Simulation summary

crystal	space group	functional	N(EF) [per eV per atom]
Sc6MgZr3	P21/m	r²SCAN	1.01
AuNi2Se3	No. 164	r²SCAN	0.24
Y8PtGa2	C2/m	r²SCAN	0.72
CoCu2BaSe4	No. 40	r²SCAN	0.61
CoScB4	No. 55	r²SCAN	0.31
Au3Sr2Ba2	No. 199	r²SCAN	0.65
ZnNiMnTe3	P21/m	r²SCAN+rVV10	0.36
ZnAg2Mg2	No. 12	r²SCAN	0.27
RhDyGe	No. 62	r²SCAN	0.40
Ta6PtSb	Pm-3	r²SCAN	1.21
Co21Mn2B6	No. 225	r²SCAN	0.87
Pd9Fe2Sc	No. 123	r²SCAN	0.51
AlZnIr2Co2V2	No. 115	r²SCAN	0.71
La6CO2N2	C2/m	r²SCAN	0.38
PtNi2Ag3O6	No. 12	r²SCAN+U	0.44
RuLi2O4	No. 91	r²SCAN	0.18
Ir5Rh4	No. 139	r²SCAN	0.90
Sc7HfZr4	P2/m	r²SCAN	1.09
niobium dioxide	No. 141	r²SCAN	0.24
SiBiP	No. 156	r²SCAN+rVV10	0.15
Mn5Si	P4/mmm	r²SCAN	0.56
CaSrN	No. 160	r²SCAN+rVV10	0.28
Ni10YLa	No. 47	r²SCAN	0.70
Fe2Mn	No. 12	r²SCAN	0.68